[AM05] In2AlGaSe4 (Pm): formation enthalpy = -0.48 eV per atom
[DFT (r2SCAN)] TaSn3S8 (C2/m) (remark: doubtful: it includes the strain energy of another functional's geometry): formation enthalpy = -0.66 eV per atom
[hybrid DFT (HSE06)] tetragonal NbSbTi2 (P4/mmm, No. 123) (remark: doubtful: it includes the strain energy of another functional's geometry): formation enthalpy = -0.42 eV per atom
[r²SCAN+D3(BJ)] monoclinic As2Ge3P (C2/m, No. 12), two-dimensional structure, 1-layer: formation enthalpy = 0.03 eV per atom
[rev-vdW-DF2] tetragonal AgCaF4 (I41/a, No. 88) (remark: doubtful: it includes the strain energy of another functional's geometry): formation enthalpy = -2.56 eV per atom
[MACE-MPA-0 (machine-learned potential)] HfTiS4 (Imma): formation enthalpy = -1.41 eV per atom
[HSE06+D3(BJ)] monoclinic Ga4SSe2Te (Pm, No. 6) (remark: doubtful: it includes the strain energy of another functional's geometry): formation enthalpy = -0.61 eV per atom
[mBEEF] orthorhombic Cu2NbSb6Ta3 (Fmm2, No. 42): formation enthalpy = -0.14 eV per atom